Calculated properties

DFT (PBEsol) run on Co3PdNi2 in P3m1 finished: electronic DOS in a window of about ±0.2 eV centered on the Fermi energy = 1.053 states/eV per atom, spin polarization near the Fermi level = -69.17 %, largest on-site spin moment = 1.856 μ_B
DFT (PBE) run on TiSSe, free-standing 2D crystal finished: lattice constant a = 3.477 angstrom, nearest-neighbor distance averaged over all atoms = 2.469 angstrom, vertical distance between the top and bottom atoms = 2.961 angstrom, shortest S–X distance (X in the first shell) = 2.411 angstrom, maximum first-shell bond length around sulfur = 2.411 angstrom
HSE06@PBE run on Ru4SnSi3 in R3 (remark: doubtful: the step to a band edge, which was taken from another method's bands, may not hold here) finished: calculated bandgap energy = 0.3 eV
DFT-LDA run on body-centered cubic Al finished: electronic DOS in a window of about ±0.2 eV centered on the Fermi energy = 0.418 states/eV per atom, average v_F = 16.51 10⁵ m/s
r2SCAN meta-GGA run on KEuHfNbO6 in P4/nmm finished: calculated bandgap energy = 0.0 eV
PW91 run on CrNbSe4, free-standing 2D crystal, +2.4% biaxial strain in its plane finished: electronic DOS in a window of about ±0.2 eV centered on the Fermi energy = 0.246 states/eV per atom, spin polarization near the Fermi level = 37.74 %, largest on-site spin moment = 2.586 μ_B, energy relative to the unstrained structure = 6.610 meV/atom, average in-plane stress σ_2D (+ tensile, − compressive) = 1.197 N/m
DFT (PBE) run on Mg4ZnO5 in I4/m finished: formation enthalpy = -2.4 eV/atom
DFT (PBEsol) run on InGaO3 in R3c finished: lattice constant a = 5.257 angstrom, unit-cell edge length c = 13.79 angstrom, ρ = 7.021 g cm⁻³, nearest-neighbor distance averaged over all atoms = 1.978 angstrom
PW91 run on Fe2RuPd2Ni3 in Pmm2, +1.5% biaxial strain in the (010) plane, other dimensions held finished: electronic DOS in a window of about ±0.2 eV centered on the Fermi energy = 0.930 states/eV per atom, spin polarization near the Fermi level = -23.77 %, largest on-site spin moment = 3.132 μ_B
PET-MAD-S 1.6 (machine-learned potential) run on SrHfSb2S2 in P4mm finished: formation enthalpy = -1.2 eV/atom
DFT (PBE) run on Mn3Pd5Ni6As7 in P-6 finished: total magnetic moment per atom = 0.2 Bohr magnetons per atom
DFT-LDA run on Zr2TiO6 in P-3m1 (remark: doubtful: it includes the strain energy of another functional's geometry) finished: formation enthalpy = -3.7 eV/atom
mBJ run on KCrSSe in R3m finished: largest on-site spin moment = 2.851 μ_B
PET-OMat-S (machine-learned potential) run on cubic LaAlO3, -2% biaxial strain in the (111) plane finished: min. optical phonon freq. at Γ (imag. as negative) = 136.9 cm^-1
DFT (PBE) run on La2Fe9Co3P7 in P-6 finished: volume = 12 Å³ per atom
DFT-LDA run on CdTi2SnO6 in R3 (remark: doubtful: it includes the strain energy of another functional's geometry) finished: formation enthalpy = -2.5 eV/atom